Simulation summary

compound & symmetry & case & experimental value & method & result \\
\hline
beta-Ga2O3 & C2/m & (100) surface, 12.1 Å film & bulk Ga2O3 (β, C2/m): optical gap = 4.7 eV (single crystal, (100) face, UV transmission) & PBE0@PBE & calculated band gap 4.44 eV \\
HfMn$_5$As$_4$ & Cm & - & - & GGA-PBEsol & enthalpy of formation -0.30 eV atom⁻¹ \\